Calculated properties

monoclinic GeSi2N4 (space group Pm, no. 6), -0.8% (001) biaxial strain by GGA-PBE -> longest Si–X distance (X = first-shell neighbor) 1.774 Å, strain perpendicular to the (001) plane 0.601 %
monoclinic GeSiO4 (space group C2, no. 5), -3% (001) biaxial strain by GGA-PBEsol -> longest Si–X distance (X = first-shell neighbor) 1.633 Å, strain perpendicular to the (001) plane 0.762 %
monoclinic Si5C3 (space group Cm, no. 8), -2.4% (001) biaxial strain by r2SCAN meta-GGA -> longest Si–X distance (X = first-shell neighbor) 2.259 Å, strain perpendicular to the (001) plane 1.510 %
monoclinic Sn2GeSi (space group Cm, no. 8), +0.8% uniaxial deformation along [100] by GGA-PBE -> longest Si–X distance (X = first-shell neighbor) 2.665 Å, average lateral strain -0.165 %